Calculated properties

r2SCAN+rVV10 gives the etch step (*Si)2Si(OH)2 + H2O(g) + H2O(g) → (*Si)Si(OH)3 + *SiH + H2O(g) (H2O breaking the Si-Si back bond, with a second H2O as the proton's relay; once the site has reacted with 1 H2O) on Si(100)-(2×1):H with one H on each dimer atom (surface unit cell of 1.18 nm²) (remark: not checked against measurements) a co-adsorption energy of both molecules before reaction (negative if bound) of -1.06 eV, a reaction energy (from the separated reactants to the separated products) of -0.91 eV, a reaction energy (from the separated reactants to the adsorbed products, before desorption) of -1.20 eV and a desorption energy of the gaseous product of 0.30 eV.
ωB97M-V//r2SCAN+rVV10 with a CCSD(T) cluster correction gives the reaction O-H* + SiMe3Cl + MeNH2 → O-SiMe3* + MeNH2·HCl (first ligand exchange) on SiO2(101) surface (α-cristobalite) bearing 4.9 OH/nm² as single silanols (surface cell area 1.63 nm²) (remark: not checked against measurements) a co-adsorption energy of both molecules before reaction (negative if bound) of -1.35 eV, a reaction energy (from the separated reactants to the separated products) of -0.72 eV, a reaction energy (from the separated reactants to the adsorbed products, before desorption) of -2.15 eV and a desorption energy of the gaseous product of 1.44 eV.